Simulation summary

With DFT-PBEsol, we obtain for orthorhombic PbCdS₂ (Pmn2₁) a lattice constant a of 3.874 Å, a lattice constant b of 7.093 Å, a lattice constant c of 6.877 Å, a density of 6.744 g/cm³, a mean distance to the nearest neighbour of 2.693 Å and a shortest distance between two atoms of 2.636 Å.
Calculations on orthorhombic Ti₄CN (Cmmm) with DFT-PBE yield a lattice constant a of 7.053 Å, a lattice constant b of 7.056 Å, a lattice constant c of 3.087 Å, a density of 4.701 g/cm³, a mean distance to the nearest neighbour of 2.095 Å and a shortest distance between two atoms of 2.090 Å.
With DFT (r2SCAN), we obtain for a P substitutional on B (P(B)) in hexagonal rhenium diboride (P6₃/mmc) (doped with 6.25% phosphorus) a lattice constant a of 2.942 Å, a lattice constant c of 7.510 Å, a mean distance from the doped site to its 3 nearest neighbours of 1.983 Å and a change in volume per atom of 2.978 %.
Calculations on tetragonal SnCuO₂ (P4mm) with PBE+D3(BJ) yield a lattice constant a of 3.846 Å, a lattice constant c of 4.135 Å, a density of 5.816 g/cm³, a mean distance to the nearest neighbour of 2.031 Å and a mean spacing of the layers of 4.135 Å.